Computed values

- HfSSe, two-dimensional structure, +2.25% biaxial strain in its plane: PET-MAD-S 1.6 (machine-learned potential) (remark: without LO-TO splitting) maximum zone-center phonon frequency (no LO-TO splitting) 290 cm-1
- monoclinic cadmium metastannate (space group C2/m, no. 12), -3% biaxial strain in the (001) plane, other dimensions held: r2SCAN average in-plane stress (σ_xx + σ_yy)/2 (tensile > 0) -8.834 GPa